Calculated properties

formula	symmetry	system	method	remark	result
(0001)-oriented MgAl2S4 surface	R-3m	S termination above Al	r²SCAN+rVV10	-	outward displacement of the outermost S atoms relative to the slab centre 0.01 angstrom
tetragonal YOF	P4/nmm	O antisite on the F site (OF)	r²SCAN with HSE06 band edges	further charges may be stable	unpaired-electron count n_unp at a net charge of 0 1; unpaired-electron count n_unp at a net charge of -1 0.00